Simulation summary

When the Y–Ga complex (Y_Al–Ga_Al) in wurtzite AlN [No. 186] (charge +1, spin 1/2, about C1 symmetry, nucleus: N with 3 Al at 1.88 to 1.90 Å and 1 Ga at 1.90 Å, 2.85 Å from the atom with the most spin) is calculated with PBEsol on HSE06 geometries, the isotropic ¹⁴N hyperfine coupling a is 1.13 MHz, the axial ¹⁴N hyperfine coupling b (A∥ = a + 2b) is 3.73 MHz, the quadrupole coupling eQVzz/h of ¹⁴N is 1.48 MHz and the net spin on the atom (in its Voronoi cell) is 0.071 electrons.

When a Be dopant on a Ga site (Be_Ga) in wurtzite GaN [No. 186] (charge 0, spin 1/2, about C3v symmetry, nucleus: N with 3 Ga at 1.94 Å, with the most spin) is calculated with DD-PBE0 on HSE06 geometries, the isotropic ¹⁴N hyperfine coupling a is 27.4 MHz, the axial ¹⁴N hyperfine coupling b (A∥ = a + 2b) is 35.5 MHz, the quadrupole coupling eQVzz/h of ¹⁴N is 4.30 MHz and the net spin on the atom (in its Voronoi cell) is 0.766 electrons.

We ran DD-PBE0 on HSE06 geometries on the vacancy–C complex (V_B–C_B) in c-BN (charge -1, spin 1/2, about Cs symmetry, nucleus: N with 3 B at 1.51 to 1.52 Å, with the most spin) and found that its isotropic ¹⁴N hyperfine coupling a is 53.2 MHz, its axial ¹⁴N hyperfine coupling b (A∥ = a + 2b) is 34.6 MHz, its quadrupole coupling eQVzz/h of ¹⁴N is 2.44 MHz and its net spin on the atom (in its Voronoi cell) is 0.647 electrons.